Cu4CdHgCl8 in Amm2; r²SCAN; theoretical band gap: 0.38 eV
VSnS2Se2 in Pm; LDA; theoretical band gap: 0.00 eV
carbon dioxide (CO2) in P4_2/mnm, pressurized to 2 GPa; HSE06+D3; theoretical band gap: 8.42 eV
MgV2O2F8 in C2/m, (001) in-plane biaxial strain of +1%; HSE06+D3; theoretical band gap: 5.49 eV